Simulation summary

CuAu-I ordered InGaAs2, neutral antisite Ga on the As sublattice (GaAs), 32-atom host supercell / GGA-PBEsol / mean radial displacement of the defect's first coordination shell (positive outward) -0.026 Å / maximum host-atom displacement 0.193 Å
ferroelectric LiTaO3, neutral Ta-site vacancy (VTa), 40-atom host supercell / GGA-PBE / mean radial displacement of the defect's first coordination shell (positive outward) 0.287 Å / maximum host-atom displacement 0.780 Å
rubidium niobium oxide (Rb3NbO8) (I-42m), neutral O-site vacancy (VO) (5-fold site), 24-atom host supercell / GGA-PBE / mean radial displacement of the defect's first coordination shell (positive outward) -0.630 Å / maximum host-atom displacement 0.633 Å
HgZn5Se6 (Pm), neutral Se vacancy (site 2 of 6), 24-atom cell / r²SCAN / mean radial displacement of the defect's first coordination shell (positive outward) -0.205 Å / maximum host-atom displacement 0.801 Å
Al3PAsSb (P3m1), neutral Al-site vacancy (VAl) (next to 3 P and 1 Sb), 24-atom host supercell / r²SCAN / mean radial displacement of the defect's first coordination shell (positive outward) 0.014 Å / maximum host-atom displacement 0.403 Å
zinc tin nitride (ZnSnN2) (R3m), neutral N-site vacancy (VN) (next to 1 Sn and 3 Zn), 28-atom host supercell / GGA-PBEsol / mean radial displacement of the defect's first coordination shell (positive outward) 0.177 Å / maximum host-atom displacement 0.358 Å
In3GaPAs3 (Pmm2), neutral antisite As on the Ga sublattice (AsGa), 32-atom host supercell / GGA-PBEsol / mean radial displacement of the defect's first coordination shell (positive outward) 0.108 Å / maximum host-atom displacement 0.135 Å
Mg2SnSiAs4 (C2), neutral Sn vacancy, under -3% of biaxial strain in the (110) plane, 32-atom cell / GGA-PBEsol / mean radial displacement of the defect's first coordination shell (positive outward) -0.558 Å / maximum host-atom displacement 0.817 Å
Hf2Ti3CN4 (R-3m), neutral N-site vacancy (VN) (next to 6 Ti), 40-atom host supercell / r²SCAN / mean radial displacement of the defect's first coordination shell (positive outward) 0.086 Å / maximum host-atom displacement 0.087 Å
WCu (P4/mmm), neutral Cu-on-W antisite, under -3% of biaxial strain in the (001) plane, 32-atom cell / GGA-PBEsol / mean radial displacement of the defect's first coordination shell (positive outward) -0.013 Å / maximum host-atom displacement 0.018 Å
tantalum molybdenum selenide (Ta3MoSe8) (P1), neutral Ta-site vacancy (VTa) (site 3 of 3), 24-atom host supercell / PBE+D3(BJ) / mean radial displacement of the defect's first coordination shell (positive outward) 0.011 Å / maximum host-atom displacement 0.100 Å
Ti2SiGe (Pmmm), neutral Ge-site vacancy (VGe), 32-atom host supercell / GGA-PBE / mean radial displacement of the defect's first coordination shell (positive outward) -0.042 Å / maximum host-atom displacement 0.096 Å